Simulation summary

formula  space group  functional  result
orthorhombic Cs2Pt3Se6U  Fmmm  r2SCAN+rVV10  valence-band effective DOS at 300 K 7.8e+19 cm⁻³; splitting between the top valence band and the next same-spin band 0.10 eV; energy spacing ΔE between the α- and β-spin valence-band tops 0.39 eV
BiMnFeAmO6  P21  HSE06  calculated lowest direct bandgap 2.17 eV
ZrMo2O8  P-31c  r2SCAN+rVV10  ΔE_f -2.54 eV atom⁻¹
Ti2Pd9Au  P4/mmm  r²SCAN  unscreened Drude plasma frequency ħω_p 3.86 eV; minimum unscreened plasma energy over polarizations 2.50 eV; lowest volume plasmon energy E_p 8.54 eV; plasmonic FOM (−Re ε/Im ε) at 633 nm 0.11; solar absorptance α_s (opaque) 36 %; daylight transmission at 10 nm thickness 12 %
tetragonal SbSi2Y5  I4/mcm  r²SCAN  per-atom electron population of the occupied Sb(5p) states 3.8; antimony 5p band centre (filled states only, Fermi level at zero) -3.17 eV
Ag7PdF12  R-3  r²SCAN  unscreened plasma frequency 0.92 eV; root mean square (RMS) electron velocity on the Fermi surface 1.48 ×10⁵ m/s; product of electrical resistivity ρ and carrier mean free path λ 91.7 ×10⁻¹⁶ Ω m²; minimum plasma frequency 0.84 eV; ω_p,max 1.06 eV; product of bulk resistivity and mean free path (ρ_0λ) along the optimal axis 69.5 ×10⁻¹⁶ Ω m²
Pd4Pt3Zn2  C2/m  r²SCAN  elastic stiffness constant C11 245 GPa; elastic stiffness constant C12 170 GPa; elastic stiffness constant C13 178 GPa; elastic stiffness constant C22 248 GPa; elastic stiffness constant C23 179 GPa; elastic stiffness constant C33 239 GPa
monoclinic O5U2  C2/c  HSE06  calculated E_g 3.14 eV
cubic BiMgZn4  F-43m  r²SCAN  per-atom electron population of the occupied Zn(3d) states 10; zinc 3d band centre (filled states only, Fermi level at zero) -7.93 eV; per-atom electron population of the occupied Bi(6s) states 2.0; bismuth 6s band centre (filled states only, Fermi level at zero) -11.57 eV; per-atom electron population of the occupied Bi(6p) states 4.1; bismuth 6p band centre (filled states only, Fermi level at zero) -4.04 eV
Ba2ReF8  C2/m  HSE06  calculated E_g 4.03 eV
cubic AsCl15Zr6  Im-3m  r²SCAN  ΔE_f -2.01 eV atom⁻¹
monoclinic AlBBeO7Y2  P21  r2SCAN shifted to the HSE06 gap  refractive index n (λ → ∞) 1.79; clamped-ion dielectric permittivity ε(∞) 3.20; 589 nm refractive index 1.81; birefringence in the long-wavelength limit 0.021; birefringence value (Δn) at λ = 589 nm 0.023; constringence 64
rhombohedral Br6CsInNa2  R3  r2SCAN+rVV10  ΔE_hull 67 meV atom⁻¹; atomisation energy per atom 2.96 eV atom⁻¹; theoretical density 3.94 g cm⁻³
cubic KO12Sb3Sr4  Im-3m  r²SCAN  closest Sb–O contact distance 1.85 Å; closest K–O contact distance 2.29 Å; closest Sr–O contact distance 2.93 Å
orthorhombic BCsK2Se3  Pmmn  r2SCAN + spin-orbit coupling  valence-band spin splitting 0.00 meV; coefficient α of the SOC-induced valence-band spin splitting 0.00 eV Å; conduction band spin-splitting energy 0.00 meV; spin-splitting strength α in the conduction band 0.00 eV Å
SrAg6Si2  P4/mmm  r²SCAN  reflectance (λ = 450 nm) 56 %; reflectance (λ = 550 nm) 60 %; reflectance (λ = 633 nm) 59 %; reflectance (λ = 650 nm) 59 %